Computed values

Calculations on interstitial hydrogen near the interfaces of SiO2 with the two polar faces of 4H-SiC (model 3) (SiO2/4H-SiC interface 1 (Si face, (0001)), 4.9 Å into the 4H-SiC, bonded to 1 C and 1 Si for q = +1, to 3 Si for q = -1) with DFT-HSE06 (remark: one site in one model; this method missed its lab check) yield an effective correlation energy U (charge 0) of -1.19 eV.

With rev-vdW-DF2//r2SCAN+rVV10, we obtain for a neutral O atom on P's site in clean InP(001)-2×4 with mixed dimers (2.77 nm² cell) (remark: r2SCAN+rVV10 missed its lab check; includes a rearrangement of the surface) a segregation energy from the seventh atomic layer to the top atomic layer (negative if favourable) of -0.44 eV.

With r2SCAN+rVV10, we obtain for GaN (10-10) surface, bare before adsorption, with 4.1 × 10¹⁴ H atoms/cm² adsorbed (0.99 nm² surface cell) a mean Bader charge before the modification (surface Ga bonded to 1 H of the added atoms) of 1.55 e, a mean Bader charge after the modification (surface Ga bonded to 1 H of the added atoms) of 1.52 e, a mean length of the intact back bonds to N before the modification (surface Ga bonded to 1 H of the added atoms) of 1.867 Å and a mean length of the intact back bonds to N after the modification (surface Ga bonded to 1 H of the added atoms) of 1.962 Å.

With r2SCAN molecular dynamics, we obtain for one impact of a neutral 5 eV F atom on rearranged form of amorphous SiO2 with F (incident along the normal, on a line that passes 0.56 Å from F 1.4 Å below the top and 0.92 Å from Si 2.3 Å below the top, slab at 0 K, depths below the host's highest atom, negative above it) (remark: one trajectory, not a mean; a learned potential made the glass) a kinetic energy of the projectile (at 1.3 fs) of 5.02 eV, a kinetic energy of the projectile (at 10.1 fs) of 5.05 eV, a kinetic energy of the projectile (at 19 fs) of 4.01 eV, a kinetic energy of the projectile (at 23.7 fs) of 1.99 eV, a kinetic energy of the projectile (at 37.5 fs) of 0.68 eV and a kinetic energy of the projectile (at 58.8 fs) of 0.93 eV.

Calculations on dissolved Mn in ZrC in Fm-3m (rich limits set by the pure elements or spontaneous vacancies, ignoring other compounds) with optB86b-vdW on r2SCAN geometries (remark: the same calculation in r2SCAN missed its lab check; this route is in doubt) yield an equilibrium activation energy of diffusion by Zr vacancies, from its most stable site (Zr-rich) of 10.98 eV, an equilibrium activation energy of diffusion by C vacancies, from its most stable site (Zr-rich) of 3.39 eV, an equilibrium activation energy of diffusion by Zr vacancies, from its most stable site (C-rich) of 9.79 eV and an equilibrium activation energy of diffusion by C vacancies, from its most stable site (C-rich) of 6.95 eV.

With DFT-PBEsol, we obtain for P at the coincidence interface of Ir(111) with TiN(001) (one solute atom per 1.02 nm², matched at 16:11 surface cells, rotated by 4.3°, TiN strained by 3.6% and 0.3%) (remark: the same calculation in r2SCAN missed its lab check; an idealized interface, with no sites tried inside the TiN) a Rice-Wang change in the work of separation per solute atom (negative if embrittling) (solute on the TiN fracture surface) of 0.30 eV.

With DFT-r2SCAN, we obtain for a Zn atom (neighbours O at 1.91, 1.93, 1.95 and 2.05 Å; nearest metal Ga at 3.00 Å; 3.68 Å from the defect) at interstitial H (charge +1; as a hydroxyl; nearest metals Zn at 2.4 Å, Ga at 2.5 Å, In at 2.7 Å, In at 2.7 Å and In at 3.0 Å) in amorphous multicomponent oxide with In, Ga and Zn cations in a mole ratio of 5:1:6 (remark: such values missed their lab check; a learned potential made the glass; includes a lasting rearrangement of the glass) a quadrupole coupling C_Q of ⁶⁷Zn of 20.0 MHz and a field-gradient asymmetry η of 0.43.

With DFT-r2SCAN, we obtain for substitutional N on an O site with added H near the amorphous HfO2/amorphous InGa3Zn2O8 interface (d_int = 2.3 Å (in a-InGa3Zn2O8, from interface #1)) (remark: one site in one model; the glass itself may hold the carrier; the passivant doesn't stay bonded at the defect; includes a wider rearrangement of the stack; its depth differs with its charge; the same calculation in HSE06 missed its lab check) a transition level above valence band of amorphous InGa3Zn2O8 (+6/+5) of 0.10 eV and a transition level above valence band of amorphous InGa3Zn2O8 (+5/0) of 1.01 eV.

Calculations on a Sb(Hf) center in ordered Hf0.5Zr0.5O2 in Pc, no. 7 (polar orthorhombic phase, Hf and Zr in alternate (001) planes, charge 0, spin 1/2, about C1 symmetry, nucleus: O with 1 Hf at 2.06 Å, 1 Sb at 2.08 Å and 1 Zr at 2.19 Å, 2.08 Å from the atom with the most spin) with r2SCAN on HSE06 geometries (remark: this charge is never the stable one; in a test radical the isotropic part was over 25% off the all-electron value) yield an isotropic ¹⁷O hyperfine coupling a of -39.4 MHz and an axial ¹⁷O hyperfine coupling b (A∥ = a + 2b) of -10.8 MHz.

Calculations on Y diffusion by exchange with a vacancy in RhSi in Pnma, no. 62 (replacing rhodium, paired with a rhodium vacancy, b the shortest and c the longest axis) with DFT-r2SCAN (remark: this method missed its lab check; may not be converged with the cell's size; an upper bound) yield an activation energy of diffusion at a fixed vacancy concentration of 0.77 eV.

Calculations on the reaction Ir(cod)(Cp)* → Ir(cod)* + (Cp)* on Ir(111) precovered with 7.4 O per nm² (1.61 nm² cell, cod: 1,5-cyclooctadiene) with optB88-vdW//rev-vdW-DF2 (remark: the same calculation in rev-vdW-DF2 missed its lab check on clean surfaces' barriers; any barrier to entering the layer is left out; DFT didn't follow the whole path) yield an energy of the transition state relative to the gas-phase reactant of -0.08 eV.

Calculations on the gas-phase oxidative addition of CH3CH2I to Ir(CH2CHCH2)(CO)3 to form Ir(CH2CHCH2)(C2H5)I(CO)3 with transition-state theory with Eckart tunneling on ωB97M-V//ωB97X-D3(BJ) (remark: this method missed its lab check on rates; may be far slower at low pressure; backside and radical paths weren't searched) yield a log10 of the rate constant in cm³ molecule⁻¹ s⁻¹ (100 °C, high-pressure limit) of -39.5, a log10 of the rate constant in cm³ molecule⁻¹ s⁻¹ (200 °C, high-pressure limit) of -34.3, a log10 of the rate constant in cm³ molecule⁻¹ s⁻¹ (300 °C, high-pressure limit) of -30.9 and a log10 of the rate constant in cm³ molecule⁻¹ s⁻¹ (400 °C, high-pressure limit) of -28.5.